Cu1 K1 Rb4 Sb2 (R-3m); hybrid DFT (HSE06); computed band gap 1.34 eV
Ba2 Ga7 Pd1 (P-4m2); DFT (r2SCAN); formation energy -0.54 eV/atom
VRe (Pm-3m); DFT (r2SCAN); formation energy -0.44 eV/atom
Bi1 Li3 Mg2 O6 (C2/m); hybrid DFT (HSE06); computed least direct gap 3.92 eV; computed band gap with spin-orbit coupling 3.75 eV; computed least direct gap with spin-orbit coupling 3.95 eV
Ga2 Rh1 Sr6 (P-62m); DFT (r2SCAN); absorption of a small sphere in water (400 to 700 nm) 32 μm²/μm³; absorption of a small sphere in water (700 to 1350 nm) 6.0 μm²/μm³
Zr3Pt4 (R-3); DFT (r2SCAN); field gradient Vzz (Zr) -3.19 ×10²¹ V/m²; field gradient's asymmetry (Zr) 0.24; quadrupole coupling size (Zr) 13.6 MHz; highest NQR line (Zr) 4.03 MHz
F5 Sc1 Zn1 (C2/c); r²SCAN with spin–orbit coupling; valence spin splitting 0.00 meV; valence spin splitting coefficient α 0.00 eV Å; conduction spin splitting 0.00 meV; conduction spin splitting coefficient α 0.00 eV Å
Na2FeGeS4 (I-4); DFT (r2SCAN); magnetic moment 0.50 μB/atom
Bi1 K4 La3 S8 (R-3m); r²SCAN+rVV10; mean Bader basin volume (K) 21.3 Å³; mean Bader basin volume (La) 21.3 Å³; mean Bader basin volume (Bi) 22.8 Å³; mean Bader basin volume (S) 34.9 Å³
Ba3 Bi1 O1 (Pm-3m); r²SCAN+rVV10; colour CIELAB (L*) 57; colour CIELAB (a*) -7; colour CIELAB (b*) -13; colour CIELAB (C*) 15
As1 Li2 Na1 S4 (I-42m); DFT (r2SCAN); energy above hull 0.0 meV/atom; cohesive energy 3.32 eV/atom; density 2.37 g/cm³
Cs1 Cu1 La2 S3 Se1 (Cmcm); r²SCAN+rVV10 shifted to the HSE06 gap; refractive index at 589 nm (along a) 2.55; refractive index at 589 nm (along b) 2.44; refractive index at 589 nm (along c) 2.68